1. NaYS2 (space group R-3m): DFT-PBEsol hole conductivity effective mass (directional harmonic mean) 0.542 mₑ, maximum zone-centre vibrational frequency of the computational cell 271.8 cm-1
2. monoclinic Sc2GaIn3N6 (space group C2/m, no. 12): DFT-PBEsol (remark: doubtful) hole conductivity effective mass (directional harmonic mean) 0.485 mₑ